Calculated properties

r²SCAN run on tetragonal Ti2InGa in P4/mmm, neutral V_Ti, periodic cell with 32 atoms finished: DOS within ~0.4 eV of EF = 0.717 states/eV per atom